Formula; Theory; Remark; VL shift on addition of the two-dimensional layer [eV]
ML BiOI in contact with Sb(011̄2); r2SCAN+rVV10; -; 0.227
ML MoTe₂ in contact with Ag(111); r2SCAN+rVV10; -; -0.325
ML antimonene in contact with Al(100); r2SCAN+rVV10; -; -0.064
ML InSe in contact with Al(110); r2SCAN+rVV10; -; 0.268
monolayer SnSe2 on AuAl2(111); r2SCAN+rVV10; the sheet didn't stay whole; 0.737
ML SnSe₂ in contact with Pb(111); r2SCAN+rVV10; -; 1.275
ML PtS₂ in contact with Mg(0001); r2SCAN+rVV10; the sheet didn't stay whole; 1.295
ML MoSSe (Se side down) in contact with AuAl₂(111); r2SCAN+rVV10; -; 0.787
ML PtSe₂ in contact with Ag(100); r2SCAN+rVV10; -; 0.537
ML InSe in contact with Re(0001); r2SCAN+rVV10; the sheet didn't stay whole; -0.271
ML Sb₂Te₃ in contact with TaC(100); r2SCAN+rVV10; -; 0.619
ML SnS₂ in contact with NiSi₂(111); r2SCAN+rVV10; -; 0.480
monolayer MoS2 on WSi2(110); r2SCAN+rVV10; the sheet didn't stay whole; 0.345
monolayer GaSe on Re(0001); r2SCAN+rVV10; -; -1.104